Crystal, Symmetry, Case, Method, Remark, Result
ordered Ge0.5Si0.5O2, "I4_1md, #109", -, r²SCAN+rVV10, -, formation energy -2.41 eV per atom
NaFeO2, "C2/m, #12", "sodium-site calcium, 1 in 8", r²SCAN, "doubtful: the moment doesn't fit the electron count, so bands are partly filled on this k-mesh", net spin moment of the cell 0.663 μB; largest spin moment on one atom 4.056 μB
ordered Zr0.5Ti0.5O2(001) slab, "P2_1, #4", 15.4 Å film, MACE-MPA-0 (machine-learned potential), -, surface energy 2.08 J/m²
NiCuSi, "F-43m, #216", -, GGA-PBE, -, density of states within about 0.2 eV of the Fermi level 0.484 states/eV per atom; mean Fermi velocity 8.145 10⁵ m/s
Y2TaNbO8, "C2, #5", "neutral yttrium vacancy (site 2 of 2), 24-atom cell, from the pure elements", TPSS, doubtful: it includes the strain energy of another functional's geometry, formation energy 15.38 eV
Mo3Se2S4, -, atomically thin sheet, HSE03, -, calculated band gap 1.89 eV
ordered W0.5Mo0.5N, "P-3m1, #164", "tungsten-site hafnium, 1 in 9", BLYP, doubtful: it includes the strain energy of another functional's geometry, substitution energy -2.69 eV
Sc2In2AlN5(010) slab, "Imm2, #44", 6.8 Å film, AM05, doubtful: it includes the strain energy of another functional's geometry, surface energy 1.10 J/m²
1T-SnSSe, -, "atomically thin sheet, 2 layers", LDA, doubtful, ionization potential 6.05 eV
RhSn, "P2_13, #198", -, GGA-PBEsol, doubtful: it includes the strain energy of another functional's geometry, formation energy -0.50 eV per atom
Cd3S2Se, Imm2, "(100) surface, 8.4 Å film", r²SCAN, -, calculated smallest direct gap 1.986 eV
MoSi2C3, "Imm2, #44", -, GGA-PBE, -, volume 11.3 Å³ per atom